The oxygen–vacancy complex (O_i–V_Si) in 4H-CSi (space group P6_3mc) (4H polytype, charge +1, spin 1/2, on the hexagonal site of Si, about Cs symmetry, nucleus: C with 3 Si at 1.84 Å, with the most spin) was studied in r2SCAN on HSE06 geometries (remark: a lower, rearranged state exists; in a test radical the isotropic part was over 25% off the all-electron value), where its ¹³C Fermi contact term a equals 146 MHz and its ¹³C anisotropic hyperfine parameter b (A∥ = a + 2b) equals 63.6 MHz.